Simulation summary

formula & case & functional & remark & result \\
\hline
a shorted capacitor of wurtzite Al0.67Sc0.33N (0001) between Pt(111) electrodes & 8 cation planes thick, ordered alloy with zigzag chains of the rarer cation, fcc Pt strained to fit the film, abrupt single-domain model, with 1/3 N removed and 1/3 O added for each outermost cation at its top interface, polarized away from the top interface, at the interface that the polarization points away from & r²SCAN+rVV10 & not checked against measurements & surface density of contacts between the film's N and the electrode's Pt 7.2 per nm²; minimum d(N–Pt) across the interface (film N, electrode Pt) 2.11 Å; mean contact distance d(N_film–Pt_electrode) 2.11 Å; surface density of contacts between the film's Sc and the electrode's Pt 14.5 per nm²; minimum d(Sc–Pt) across the interface (film Sc, electrode Pt) 2.67 Å; mean contact distance d(Sc_film–Pt_electrode) 3.31 Å \\
Pt(111)/wz-AlN(0001)/Pt(111) heterostructure under short-circuit conditions & 12 cation planes thick, fcc Pt strained to fit the film, abrupt single-domain model, at the interface that the polarization points away from & r²SCAN+rVV10 & not checked against measurements; an electrode reconstructed & surface density of contacts between the film's N and the electrode's Pt 12.0 per nm²; minimum d(N–Pt) across the interface (film N, electrode Pt) 2.16 Å; mean contact distance d(N_film–Pt_electrode) 2.16 Å; surface density of contacts between the film's Al and the electrode's Pt 28.0 per nm²; minimum d(Al–Pt) across the interface (film Al, electrode Pt) 2.79 Å; mean contact distance d(Al_film–Pt_electrode) 3.00 Å \\